{"formula": "Mg2RhP", "sg": "P63/mmc", "xc": "DFT-r2SCAN", "volume [Å³ per atom]": 15.8}